Crystal, Case, Theory, Remark, "Binding energy of H relative to an interstitial H 5.8 Å into the amorphous Al2O3, EF at the conduction-band minimum of Ge (positive = bound) [eV]"
an O vacancy with added H near the interface of Al2O3 on Ge(001), "0.4 Å into the amorphous Al2O3 from interface 1, the upper (001) face of Ge against Al2O3", hybrid DFT (HSE06), one site in one model; includes a wider rearrangement of the stack; its rebonding leaves an atom further out short of a bond; not checked against measurements, 0.09